First-principles data

Ga3Mn2(110) surface (P4/m) by r²SCAN => surface energy 1.2 J/m2
Er2Ni2Sn (P4/mbm), (110) surface, no spin by r²SCAN => surface energy 1.4 J/m2
defect chalcopyrite mercury gallium telluride(110) surface by r²SCAN (remark: may be polar) => surface energy 0.4 J/m2
DyPtSi(201) surface (Pnma) by r²SCAN => surface energy 1.5 J/m2